orthorhombic NbO₅P (Imm2) by r2SCAN with independent particles and G0W0's gap, at 315 nm => birefringence Δn at 315 nm for a photon energy below the direct gap 0.135, refractive index at 315 nm (for photon energies below the direct gap) 2.04